Computed values

[PBE] Ga3AlN2As2 (Cm): E_f = -0.2 eV per atom
[MACE-MPA-0 (machine-learned potential)] ordered Sn₀.₅Ge₀.₅O (R3̄m): E_f = -0.8 eV per atom
[PBEsol] C₃Ge₂Si₅ (I4̄m2): E_f = 0.2 eV per atom
[PBEsol] K₂NbO₆Ta (P4/mmm): E_f = -2.7 eV per atom
[PBE] AlN₄Sc₂Y (P2/m) (remark: doubtful: it includes the strain energy of another functional's geometry): E_f = -1.7 eV per atom
[PBE+D3(BJ)] LiInBr4 (Cmmm): E_f = -1.3 eV per atom
[PET-OMAD-S (machine-learned potential)] In2GaAlAs4 (Pm): E_f = -0.3 eV per atom
[PBEsol] Na2Li2SeTe (P4mm) (remark: doubtful: it includes the strain energy of another functional's geometry): E_f = -1.1 eV per atom
[PBE+D3(BJ)] Mo₂NbS₈Ta (Imm2): E_f = -1.1 eV per atom
[rSCAN] wurtzite SeZn (P6₃mc) (remark: doubtful: it includes the strain energy of another functional's geometry): E_f = -0.8 eV per atom; vs observed: SeZn (F-43m): formation enthalpy -163 kJ/mol (298 K)
[r²SCAN] MnN₂Si (Pna2₁), spin-polarized, FM: E_f = -1.0 eV per atom
[PBE] ordered Ta₀.₅Nb₀.₅ (P4/nmm), P4/nmm configuration, 25% heteroatomic pairs: E_f = 0.0 eV per atom
[SCAN] Ge₂Ru₆Si (P6̄): E_f = -0.1 eV per atom
[vdW-DF] O₂Re (P4₂/mnm): E_f = -1.5 eV per atom; vs observed: O2Re (phase not stated): formation enthalpy -423 kJ/mol (298 K)
[PBEsol] Ag₃Au₃GaSb (R3m): E_f = 0.0 eV per atom
[r²SCAN] HfWTe8 (P422) (remark: doubtful: it includes the strain energy of another functional's geometry): E_f = -0.3 eV per atom